compound & space group & system & method & remark & result \\
\hline
HfNb2B4 & Immm & (010) surface, 8.3 Å film & rMS-RPBEl & - & density of states within about 0.2 eV of the Fermi level 0.547 states/eV per atom \\
Zr2TiGa2 & P4/mbm, tetragonal & - & r2SCAN+SOC & - & net magnetic moment 0.4 μB per atom \\
Ba2Ir2Al7In & P2/m, monoclinic & - & HISS & doubtful & density of states within about 0.4 eV of the Fermi level 0.247 states/eV per atom \\
Rb3K2AgSb2 & R-3m & (11-20) surface, 9.1 Å film & HSE06 & - & ionization potential 2.9 eV \\
SnGe3Si6 & R3m & As substituting for Si (site 6 of 6), 1 in 42 & PBEsol & - & lattice constant a 3.969 Å; lattice constant c 48.53 Å; mean distance from the doped site to its 4 nearest neighbours 2.465 Å; change in volume per atom 0.078 % \\
TiMo2RuN4 & P-3m1, trigonal & C atom occupying a N lattice site (C_N) (next to 3 Mo and 3 Ti), substituted fraction x = 1/16 & r²SCAN & doubtful: the cells may differ in a second way, such as a distortion that only some of them made, so their differences needn't come from the stated change & density of states within about 0.4 eV of the Fermi level 0.588 states/eV per atom \\
ilmenite-type CuVO3 & R-3, rhombohedral & Sr atom occupying a vanadium lattice site (Sr_V), substituted fraction x = 1/8 & r2SCAN+D3(BJ) & - & substitution energy 1.7 eV \\
Sc4Ni4Ga3Si & P2/m, monoclinic & - & AM05 & doubtful: it includes the strain energy of another functional's geometry & formation energy -0.7 eV per atom \\
Mg2ScPd & Cmcm & Ti substituting for Sc, 1 in 6 & HSE06 & - & density of states within about 0.4 eV of the Fermi level 0.546 states/eV per atom \\
V2Pt3Zn & P4/mmm & - & r²SCAN & - & density of states within about 0.2 eV of the Fermi level 0.568 states/eV per atom \\
WMoSTe3 & P21/m & sheet, 2 layers & LDA & - & electron affinity 3.8 eV \\
L12 Ni3Ge & - & Li atom occupying a Ge lattice site (Li_Ge), substituted fraction x = 1/8 & r²SCAN & - & density of states within about 0.4 eV of the Fermi level 0.600 states/eV per atom; spin polarisation near the Fermi level -33.57 %; net spin moment of the cell 4.503 μB; largest spin moment on one atom 0.261 μB \\
CaInO2Cl & C2/m, monoclinic & neutral vacancy on the In sublattice (V_In), 30-atom supercell, referenced to the pure elements & r2SCAN+rVV10 & - & formation energy 9.0 eV \\
Mg2Cd3S4Se(1 0 0) surface & Imm2, orthorhombic & 8.2 Å thick & PBEsol & - & electron affinity 4.1 eV \\
MgCdZn4O6 & - & film, in (100) orientation,, ~13 Å thick ({001} of the parent tetragonal lattice) & TASK & - & electron affinity 3.0 eV \\
V2CAs2 & R-3m & sheet, 2 layers & r2SCAN+D3(BJ) & - & mean distance to the nearest neighbour 2.251 Å; height between the outermost atoms 15.61 Å; mean spacing of the layers 9.562 Å \\
LaNiGe2(0 0 1) surface & Pnma, orthorhombic & 5.2 Å thick & LDA & - & work function 3.7 eV \\
Ga2Al2BAs5 & R3m, rhombohedral & - & PBEsol & - & formation energy -0.2 eV per atom \\
AlGaPSb & Pm, monoclinic & - & PBEsol & - & bulk modulus 65 GPa \\
Pt4Cu5(1 0 0) surface & I4/mmm, tetragonal & 11.8 Å thick & r²SCAN & - & density of states within about 0.2 eV of the Fermi level 0.655 states/eV per atom \\
SrAl & - & film, in (11-20) orientation,, thickness ≈ 9 Å, Sn substituted for the outermost Al & optB88-vdW & - & density of states within about 0.2 eV of the Fermi level 0.585 states/eV per atom \\
HfSn2S2Se4 & - & 2D slab & HSE06 & - & calculated widest gap near the Fermi level 1.153 eV; calculated gap between filled and empty levels 1.153 eV \\
CsRbAuCl(11-20) surface & R3m, rhombohedral & 9.6 Å thick & HSE06 & - & calculated band gap 3.2 eV \\
BaLaPd2Sb2(11-20) surface & P-3m1, trigonal & 9.1 Å thick & r²SCAN & - & mean distance to the nearest neighbour 2.869 Å; distance between the film's outermost nuclei 6.959 Å; shortest distance between two atoms 2.706 Å \\